First-principles data

Calculations on a (010)-oriented orthorhombic SrCaAuAl surface (space group Amm2) (d_slab = 6.5 Å) with r²SCAN+SOC (remark: doubtful: it includes the strain energy of another functional's geometry) yield an E_surf of 0.72 J/m².
Calculations on cubic TiFeCoSn (space group F-43m) with PBEsol yield a DOS near E_F (about ±0.4 eV) of 0.631 states/eV per atom, a spin polarization near the Fermi level of 48.32 % and a highest spin magnetic moment among all atomic sites of 0.734 μB.
Calculations on V_Zn^0 (site 4 of 4) in orthorhombic Zn7Se6Te (space group Imm2) (supercell size: 28 atoms) with r2SCAN yield a calculated widest band gap in the vicinity of the Fermi level of 1.782 eV and a calculated HOMO-LUMO gap of 0.000 eV.
With SCAN+rVV10, we obtain for rhombohedral Sn2Ge3SeTe4 (space group R3m) (remark: doubtful: it includes the strain energy of another functional's geometry) a ΔE_f of -0.14 eV atom⁻¹.
With HSE12s, we obtain for the (100) surface of Cd3Zn2Se2Te3 (space group Imm2) (4.3 Å film) a calculated bandgap of 2.52 eV.
With HSE06, we obtain for a (100)-oriented orthorhombic Ru3PtNi2 surface (space group Pmma) (d_slab = 5.6 Å) a DOS near E_F (about ±0.2 eV) of 0.942 states/eV per atom.
Experimentally, undoped HgO (Pnma) has a band gap of 2.15 eV (300 K). With rVV10, we obtain for S_O in orthorhombic HgO (1 out of 16) a calculated widest band gap in the vicinity of the Fermi level of 0.939 eV and a calculated HOMO-LUMO gap of 0.939 eV.
With HISS, we obtain for Pb_Ru in rhombohedral Ba2LaRuO6 (space group R-3) (1 out of 4) (remark: not the ground state) a calculated widest band gap in the vicinity of the Fermi level of 2.836 eV, a calculated HOMO-LUMO gap of 0.000 eV, a net μ_spin per cell of 10 μB and a highest spin magnetic moment among all atomic sites of 1.995 μB.
With PBEsol, we obtain for a (10-10)-oriented hexagonal GdPdIn surface (space group P-62m) (d_slab = 19.7 Å) a total magnetic moment per atom of 2.40 μB per atom.
Calculations on tetragonal TiV2Ge2 (space group P4/mbm) with PET-OMat-S (machine-learned potential) yield a ΔE_f of -0.39 eV atom⁻¹.
With HSE06, we obtain for a (110)-oriented monoclinic TaAu5 surface (space group C2/m) (d_slab = 11.1 Å) (remark: doubtful: it includes the strain energy of another functional's geometry) an E_surf of 1.29 J/m².
Calculations on Sb substituting for Pt in a sheet of HfSnPtS6 (1 in 4) with r2SCAN yield a work function φ of 5.80 eV.
Calculations on Ca2Bi2O7 (space group Imma) with HSE06 yield a calculated widest band gap in the vicinity of the Fermi level of 1.898 eV and a calculated HOMO-LUMO gap of 1.898 eV.
Calculations on Cl_Se (next to 3 Pd) in monoclinic PtPd2Te4Se2 (space group Cm) (1 out of 6) with TM (remark: doubtful: the average over energy may be far from the value at the Fermi level itself, and can even change the other way) yield a DOS near E_F (about ±0.4 eV) of 0.404 states/eV per atom.
With SG4, we obtain for Sr12Ag3Pt (space group R-3) (remark: doubtful: it includes the strain energy of another functional's geometry) a ΔE_f of -0.15 eV atom⁻¹.
Calculations on hexagonal Rh3Co7 (space group P-6m2) with r²SCAN-L yield a DOS near E_F (about ±0.4 eV) of 1.011 states/eV per atom, a spin polarization near the Fermi level of -38.19 % and a highest spin magnetic moment among all atomic sites of 1.840 μB.